Calculated properties

AuSbTe (C2/m) by r2SCAN+rVV10 => bulk modulus B 38 GPa